1. cubic CeIrSi (space group No. 198): r2SCAN Ce 5d contribution to N(EF) in states per eV per Ce atom 0.27, Ce 4f contribution to N(EF) in states per eV per Ce atom 1.02, Ir 5d contribution to N(EF) in states per eV per Ir atom 0.16, Si 3p contribution to N(EF) in states per eV per Si atom 0.15
2. monoclinic La6As3P2S (space group No. 12): r²SCAN+rVV10 La 5d contribution to N(EF) in states per eV per La atom 0.30, La 4f contribution to N(EF) in states per eV per La atom 0.036, As 4s contribution to N(EF) in states per eV per As atom 0.001, As 4p contribution to N(EF) in states per eV per As atom 0.056, P 3p contribution to N(EF) in states per eV per P atom 0.053, S 3p contribution to N(EF) in states per eV per S atom 0.029
3. tetragonal CaLa2AlN (space group No. 123): r²SCAN+rVV10 Ca 3d contribution to N(EF) in states per eV per Ca atom 0.17, La 5d contribution to N(EF) in states per eV per La atom 0.43, La 4f contribution to N(EF) in states per eV per La atom 0.032, Al 3p contribution to N(EF) in states per eV per Al atom 0.52, N 2p contribution to N(EF) in states per eV per N atom 0.019
4. TiIr3B4 (space group P63/m): r2SCAN Ti 3d contribution to N(EF) in states per eV per Ti atom 1.46, Ir 5d contribution to N(EF) in states per eV per Ir atom 0.37, B 2p contribution to N(EF) in states per eV per B atom 0.13
5. TiPd3 (space group P63/mmc): r2SCAN Ti 3d contribution to N(EF) in states per eV per Ti atom 0.65, Pd 4d contribution to N(EF) in states per eV per Pd atom 0.22
6. tetragonal NiAu4Zn3 (space group No. 123): r2SCAN Ni 3d contribution to N(EF) in states per eV per Ni atom 1.08, Au 5d contribution to N(EF) in states per eV per Au atom 0.071, Zn 3d contribution to N(EF) in states per eV per Zn atom 0.006
7. Ba12IrAu6 (space group R-3): r2SCAN Ba 5d contribution to N(EF) in states per eV per Ba atom 0.68, Ir 5d contribution to N(EF) in states per eV per Ir atom 0.064, Au 5d contribution to N(EF) in states per eV per Au atom 0.019
8. Mg4NiIr (space group P4/mmm): r2SCAN Ni 3d contribution to N(EF) in states per eV per Ni atom 0.61, Ir 5d contribution to N(EF) in states per eV per Ir atom 0.26
9. PtAu2Sn3 (space group R-3c): r2SCAN Pt 5d contribution to N(EF) in states per eV per Pt atom 0.22, Au 5d contribution to N(EF) in states per eV per Au atom 0.092, Sn 5s contribution to N(EF) in states per eV per Sn atom 0.10, Sn 5p contribution to N(EF) in states per eV per Sn atom 0.37
10. tetragonal Y2MgZn4Al3 (space group No. 115): r2SCAN Y 4d contribution to N(EF) in states per eV per Y atom 0.78, Zn 3d contribution to N(EF) in states per eV per Zn atom 0.010, Al 3p contribution to N(EF) in states per eV per Al atom 0.28
11. MgAu6In (space group Amm2): r2SCAN Au 5d contribution to N(EF) in states per eV per Au atom 0.079, In 5s contribution to N(EF) in states per eV per In atom 0.14, In 5p contribution to N(EF) in states per eV per In atom 0.35
12. Sc8Cu2Zn (space group C2/m): r2SCAN Sc 3d contribution to N(EF) in states per eV per Sc atom 0.92, Cu 3d contribution to N(EF) in states per eV per Cu atom 0.082, Zn 3d contribution to N(EF) in states per eV per Zn atom 0.025
13. AgRhSnS3 (space group Cmcm): r2SCAN Ag 4d contribution to N(EF) in states per eV per Ag atom 0.069, Rh 4d contribution to N(EF) in states per eV per Rh atom 0.21, Sn 5s contribution to N(EF) in states per eV per Sn atom 0.045, Sn 5p contribution to N(EF) in states per eV per Sn atom 0.11, S 3p contribution to N(EF) in states per eV per S atom 0.15
14. Sr6Au5 (space group Immm): r2SCAN Sr 4d contribution to N(EF) in states per eV per Sr atom 0.87, Au 5d contribution to N(EF) in states per eV per Au atom 0.046
15. orthorhombic Ba2GaTe (space group No. 63): r²SCAN+rVV10 Ba 5d contribution to N(EF) in states per eV per Ba atom 0.057, Ga 4s contribution to N(EF) in states per eV per Ga atom 0.006, Ga 4p contribution to N(EF) in states per eV per Ga atom 0.13, Te 5s contribution to N(EF) in states per eV per Te atom 0.001, Te 5p contribution to N(EF) in states per eV per Te atom 0.005
16. orthorhombic Sc2SnAs (space group No. 63): r2SCAN Sc 3d contribution to N(EF) in states per eV per Sc atom 0.54, Sn 5s contribution to N(EF) in states per eV per Sn atom 0.006, Sn 5p contribution to N(EF) in states per eV per Sn atom 0.30, As 4s contribution to N(EF) in states per eV per As atom 0.00, As 4p contribution to N(EF) in states per eV per As atom 0.038
17. tetragonal Fe6CoSi (space group No. 123): r2SCAN Fe 3d contribution to N(EF) in states per eV per Fe atom 0.53, Co 3d contribution to N(EF) in states per eV per Co atom 0.16, Si 3p contribution to N(EF) in states per eV per Si atom 0.23
18. hexagonal Ni3AlB (space group No. 194): r2SCAN Ni 3d contribution to N(EF) in states per eV per Ni atom 0.61, Al 3p contribution to N(EF) in states per eV per Al atom 0.25, B 2p contribution to N(EF) in states per eV per B atom 0.32
19. Mg2ZrZn3 (space group P4/mmm): r2SCAN Zr 4d contribution to N(EF) in states per eV per Zr atom 1.04, Zn 3d contribution to N(EF) in states per eV per Zn atom 0.008
20. SrRh3P2 (space group C2/m): r2SCAN Sr 4d contribution to N(EF) in states per eV per Sr atom 0.20, Rh 4d contribution to N(EF) in states per eV per Rh atom 0.49, P 3p contribution to N(EF) in states per eV per P atom 0.25
21. monoclinic YNb2O6 (space group No. 12): r2SCAN Y 4d contribution to N(EF) in states per eV per Y atom 0.026, Nb 4d contribution to N(EF) in states per eV per Nb atom 0.58, O 2p contribution to N(EF) in states per eV per O atom 0.039
22. orthorhombic CaMgPd2In4 (space group No. 38): r2SCAN Ca 3d contribution to N(EF) in states per eV per Ca atom 0.24, Pd 4d contribution to N(EF) in states per eV per Pd atom 0.13, In 5s contribution to N(EF) in states per eV per In atom 0.051, In 5p contribution to N(EF) in states per eV per In atom 0.37
23. Hf6CN5 (space group C2/m): r2SCAN Hf 5d contribution to N(EF) in states per eV per Hf atom 0.39, C 2p contribution to N(EF) in states per eV per C atom 0.072, N 2p contribution to N(EF) in states per eV per N atom 0.088
24. rhombohedral Ca2Ni3Sn (space group No. 166): r2SCAN Ca 3d contribution to N(EF) in states per eV per Ca atom 0.35, Ni 3d contribution to N(EF) in states per eV per Ni atom 0.51, Sn 5s contribution to N(EF) in states per eV per Sn atom 0.067, Sn 5p contribution to N(EF) in states per eV per Sn atom 0.32